Calculated properties

Formula & Case & Theory & Remark & Work of adhesion between the molybdenum and the upper ruthenium [J/m²] \\
\hline
hcp Ru(0001) / 7 atomic planes of bcc Mo(110) / hcp Ru(0001) junction & bottom-to-top order, 15:14:15 commensurate interface supercell (surface cells per layer), max. strain 1.8%, layer-to-layer twist of close-packed rows 11°, then 11° & RPBE & the same calculation in r2SCAN missed its lab check; an idealized interface & 4.25 \\